r²SCAN+rVV10//rev-vdW-DF2 gives the elementary step CF3C(O)2CC(CF3)O* + * → CF3C(O)CC(CF3)O* + O* on Ir(100) (remark: not checked against measurements) a surface reaction energy ΔE, each adsorbate in its own cell of -0.61 eV.
optB88-vdW//rev-vdW-DF2 gives the CHCHCHCCHCH* + O* → CHCHCCHCCH* + OH* step on the (100) surface of Rh (remark: not checked against measurements) a surface reaction energy ΔE, each adsorbate in its own cell of -0.22 eV.